DFT results

| Crystal | Space group | System | Method | Result |
|---|---|---|---|---|
| Na2In3GaBr6 | C2/m | - | r²SCAN+rVV10 | electron effective mass m<sub>e</sub>* along the b direction 0.32 m0; electron effective mass along the c axis 0.34 m0; effective mass of electrons normal to the (100) plane 0.56 m0 |
| SrCa8Rh2 | C2/m | - | r2SCAN meta-GGA | maximum ρλ over the transport axes 35.6 ×10⁻¹⁶ Ω m² |
| V<sub>2</sub>Mn<sub>2</sub>Fe<sub>2</sub>GeSi | P-4m2 | - | r2SCAN meta-GGA | interband absorption edge 0.83 eV; solar absorptance α<sub>s</sub> (opaque) 39 %; daylight transmittance of a 10 nm film 7 %; width of the hyperbolic region 0.00 eV; mean interband ε″ (800–2500 nm) 8.2 |
| K<sub>2</sub>OsCl<sub>4</sub>F<sub>2</sub> | I4/mmm | - | r²SCAN+rVV10 | energy offset ΔE to the next same-spin valence band 0.50 eV |
| EuYbH2Br2 | P4mm | 151Eu Mössbauer spectrum | r2SCAN meta-GGA | isomeric shift of Eu referred to EuF<sub>3</sub> -12.2 mm/s; nuclear quadrupole coupling constant of europium 6.97 mm/s; principal component of the electric field gradient at the europium site 5.55 ×10²¹ V/m²; asymmetry parameter η of the Eu EFG tensor 0.00 |
| Tl<sub>2</sub>Co<sub>3</sub>AcF<sub>12</sub> | R-3 | - | r²SCAN+U | average volume per atom 15.2 Å^3/atom |
| C<sub>12</sub>H<sub>12</sub>CdI<sub>2</sub>N<sub>2</sub> | C2/c | - | r²SCAN+rVV10 | CBM effective mass 6.10 m0 |
| ScCrC2 | P63/mmc | - | r2SCAN meta-GGA | DOS(E<sub>F</sub>) 0.37 per eV per atom |